First-principles data

crystal & case & theory & remark & reaction energy from the separated reactants to the adsorbed products [eV] \\
\hline
amorphous HfO$_2$ surface with an OH density of 6.7 nm⁻² & reaction [C4H9S]* + ZrCp(NMe2)3 → NMe2* + [C4H9S]Zr(C5H5)(NMe2)2 (ZrCp(NMe2)3 = (cyclopentadienyl)tris(dimethylamido)zirconium) at a full inhibitor layer of butanethiol (bound by BuSH + OH* → C4H9S* + H2O; 3.3 per nm²), less one molecule per cell,, 1.19 nm² cell & HSE06-D3(BJ)//r2SCAN+rVV10 & not checked against measurements; in the adsorbed product the ligand only bridges to the surface; one patch of a glass that a learned potential made & -0.50 \\